Formula & Symmetry & Case & Method & Lowest optical phonon at the zone centre (negative if imaginary) [cm⁻¹] \\
\hline
AsSeCl & P3m1 & - & HSE06+D3 & 87.99 \\
MgLiVO$_4$ & Cmcm & P = 10 GPa & HSE06 & 112.5 \\
Sn$_3$Pb$_2$Si$_3$ & Amm2 & - & HISS & 28.77 \\
Ti$_2$Mo$_2$GeSi & P4mm & - & MACE-MPA-0 (machine-learned potential) & 115.5 \\
CsIrSe$_2$ & P$\bar{3}$m1 & - & SevenNet-l3i5 (machine-learned potential) & 46.67 \\
SrCa$_2$SSe$_2$ & Immm & biaxially strained by -3.6% in the (001) plane & HSE06 & 109.1 \\
HfV$_2$O$_4$ & I4$_1$/amd & - & PBEsol & -120.0 \\
Pd2AuCu & P4/mmm & - & PBEsol & 118.8 \\